Calculated properties

transition-state theory on rev-vdW-DF2//r²SCAN+rVV10 predicts that the etch step (*Si)3Si• + CH2F2(g) → (*Si)3SiF + CH2F(g) (the dangling bond taking F from CH2F2) on Si(111), with one H on each top Si atom (1.15 nm² cell) (remark: r2SCAN+rVV10 missed its lab check on barriers; semilocal DFT tends to lower or remove radicals' barriers) has a log₁₀ of the barrier-crossing rate (s⁻¹ per free site) from the gas phase at 25 °C and 1 Torr of -7.4, a log₁₀ of the barrier-crossing rate (s⁻¹ per free site) from the gas phase at 250 °C and 1 Torr of -2.8, a log₁₀ of the barrier-crossing rate (s⁻¹ per free site) from the gas phase at 600 °C and 1 Torr of 0.0, a log10 of the rate constant in s⁻¹ for reaction from the adsorbed state at 25 °C of 0.2 and a log10 of the rate constant in s⁻¹ for reaction from the adsorbed state at 250 °C of 5.5.

transition-state theory on RPBE//r²SCAN+rVV10 predicts that the reaction O-SiHCl2* + H → O-SiHCl* + HCl (ligand's removal by a hydrogen atom; following O-H* + SiHCl3 → O-SiHCl2* + HCl; the grafted Si is bonded to one O of the surface) on α-cristobalite SiO₂(101) slab with 4.9 single Si–OH groups per square nanometer of surface (cell area 1.63 nm²) (remark: not checked against measurements) has a log10 of the barrier-crossing rate in s⁻¹ per vacant site from the gas phase at 100 °C and 1 Torr of -2.6, a log10 of the barrier-crossing rate in s⁻¹ per vacant site from the gas phase at 200 °C and 1 Torr of -0.8, a log10 of the barrier-crossing rate in s⁻¹ per vacant site from the gas phase at 300 °C and 1 Torr of 0.3 and a log10 of the barrier-crossing rate in s⁻¹ per vacant site from the gas phase at 400 °C and 1 Torr of 1.1.

transition-state theory on r²SCAN+rVV10 gives the etch step (*N)2(*NH)SiF + COF2(g) → (*N)2SiF2 + *NH(COF) (COF2 breaking the Si-N back bond (to *NH)) on β-Si3N4(0001) with 6.0 NH2 and 6.0 NH per nm² (1.50 nm² cell) (remark: this method missed its lab check on barriers) a log10 r (r in s⁻¹ per free site) from the gas phase at 1 Torr, 25 °C of -35.9, a log10 r (r in s⁻¹ per free site) from the gas phase at 1 Torr, 250 °C of -20.6, a log10 r (r in s⁻¹ per free site) from the gas phase at 1 Torr, 600 °C of -12.3, a log10 of the rate constant (s⁻¹) from the adsorbed state at 25 °C of -30.6, a log10 of the rate constant (s⁻¹) from the adsorbed state at 250 °C of -13.1 and a log10 of the rate constant (s⁻¹) from the adsorbed state at 600 °C of -3.8.

transition-state theory on HSE06-D3(BJ)//r²SCAN+rVV10 predicts that the reaction GeH4(g) → GeH3* + H* (dissociative adsorption) at the two atoms of one dimer (bare Si and bare Si) on clean Si₀.₅Ge₀.₅(001)-(2×1) (2.46 nm² supercell) (remark: r2SCAN+rVV10 missed its lab check on barriers; one random arrangement of the alloy) has a log10 r (r in s⁻¹ per free site), from the gas phase at 1 Torr and 400 °C of 3.3, a log10 r (r in s⁻¹ per free site), from the gas phase at 1 Torr and 600 °C of 3.3, a log10 r (r in s⁻¹ per free site), from the gas phase at 1 Torr and 800 °C of 3.3, a log10 r (r in s⁻¹ per free site), from the gas phase at 1 Torr and 1000 °C of 3.3, a log10 of the rate constant in s⁻¹ from the adsorbed state at 400 °C of 9.7 and a log10 of the rate constant in s⁻¹ from the adsorbed state at 600 °C of 10.3.

transition-state theory on r²SCAN+rVV10 gives the reaction SiHCl3(g) → SiCl3* + H* (dissociative adsorption) at neighbouring atoms of two dimers in one row (bare Ge and bare Ge) on clean Ge(001) 2×1 (2.56 nm² supercell) (remark: this method missed its lab check on barriers) a log10 r (r in s⁻¹ per free site), from the gas phase at 1 Torr and 300 °C of 0.8, a log10 r (r in s⁻¹ per free site), from the gas phase at 1 Torr and 400 °C of 0.8, a log10 r (r in s⁻¹ per free site), from the gas phase at 1 Torr and 500 °C of 0.9, a log10 of the rate constant in s⁻¹ from the adsorbed state at 300 °C of 8.6, a log10 of the rate constant in s⁻¹ from the adsorbed state at 400 °C of 9.0 and a log10 of the rate constant in s⁻¹ from the adsorbed state at 500 °C of 9.4.

transition-state theory on HSE06-D3(BJ)//r²SCAN+rVV10 predicts that the reaction SiHCl3(g) → SiHCl2* + Cl* (dissociative adsorption) at two neighbouring atoms of a step's edge (bare Si and bare Si) on otherwise H-passivated 4H-SiC(0001̄) surface with bilayer-high steps (2.62 nm² supercell) (remark: r2SCAN+rVV10 missed its lab check on barriers; a lower path may exist; a spin crossing wasn't calculated; a structure isn't fully relaxed; its electronic state is in doubt) has a log10 r (r in s⁻¹ per free site), from the gas phase at 1 Torr and 1100 °C of 2.9, a log10 r (r in s⁻¹ per free site), from the gas phase at 1 Torr and 1350 °C of 2.9 and a log10 r (r in s⁻¹ per free site), from the gas phase at 1 Torr and 1600 °C of 2.9.